Computed values

With PBE0, we obtain for orthorhombic ordered PbZr₀.₅Ti₀.₅O₃ in Pmm2 ((001) in-plane biaxial strain of +1.5%) a computed band gap of 4.11 eV.
With WC, we obtain for tetragonal ScPt₂Cd in P4/mmm (pressure: 10 GPa) a computed band gap of 0.00 eV.
Calculations on rhombohedral CuSiPS in R3m (at the lattice parameters of CuSiAsS) with WC yield a computed band gap of 0.17 eV.
Calculations on Cd5HgS5Te in P3m1 with r2SCAN meta-GGA yield a computed band gap of 0.00 eV.
With DFT-LDA, we obtain for Hf3Fe4Ga in R-3m a computed band gap of 0.00 eV.
Calculations on VFeRhPt in Pmmm with OFR2 (remark: doubtful) yield a computed band gap of 0.00 eV.
Calculations on triclinic C₁₂H₁₀N₂Te₂ in P1 with r2SCAN+rVV10 yield a computed band gap of 1.80 eV.
Calculations on monoclinic V₃Te₂Se₄ in Cm (uniaxial strain ε = -1% along [010]) with TASK yield a computed band gap of 0.00 eV.